Q: What does r²SCAN give for La2Rh2Ge (space group C2/c, monoclinic)?
A: The states at the Fermi level per eV per atom of its element (La 5d) is 0.70, the states at the Fermi level per eV per atom of its element (La 4f) is 0.084, the states at the Fermi level per eV per atom of its element (Rh 4d) is 0.46, the states at the Fermi level per eV per atom of its element (Ge 4s) is 0.037 and the states at the Fermi level per eV per atom of its element (Ge 4p) is 0.53.

Q: What does r2SCAN+rVV10 give for C12H24MnN10O10 (space group P-1, triclinic)?
A: The shear modulus is 9.3 GPa, the Young's modulus is 24.1 GPa, the Poisson ratio is 0.30, the density is 1.76 g/cm³, the hydrostatic bulk modulus is 16.1 GPa and the universal anisotropy index is 6.1.